Computed values

Q: What does RPBE give for diffusion of the interstitial B along the coincidence interface of tetragonal MoSi2(110) with Ta-terminated WC-type TaN(0001) (matched at 4:9 surface cells, rotated by 0.1°, TaN strained by 2.8% and 2.5%) (remark: the same calculation in r2SCAN missed its lab check; an idealized interface)?
A: The point-defect segregation energy from bulk MoSi$_2$ (negative if exothermic) is -1.77 eV.

Q: What does PBEsol give for diffusion of the pair of substitutional Zn and a vacancy on Si sites along the coincidence interface of tetragonal MoSi2(110) with Ti-terminated TiN(111) (4:9 heterointerface supercell, azimuthal angle 0.1°, misfit strain of 0.9% and 0.6% accommodated in TiN) (remark: the same calculation in r2SCAN missed its lab check; an idealized interface; may be too low, as the bulk's cell is small)?
A: The point-defect segregation energy from bulk MoSi$_2$ (negative if exothermic) is -1.63 eV.

Task: estimate the r2SCAN result for diffusion of the pair of substitutional Ti and a vacancy on Si sites along the (211) twin boundary in C11b MoSi2 (remark: not checked against measurements).
Answer: point-defect segregation energy from bulk MoSi$_2$ (negative if exothermic) -2.14 eV

Task: estimate the RPBE result for diffusion of the interstitial N along the coincidence interface of tetragonal MoSi2(110) with Ru(0001) (7:19 surface unit cells, twist angle 4.2°, in-plane strain in Ru of 1.6% and 1.3%) (remark: the same calculation in r2SCAN missed its lab check; an idealized interface).
Answer: point-defect segregation energy from bulk MoSi$_2$ (negative if exothermic) -2.19 eV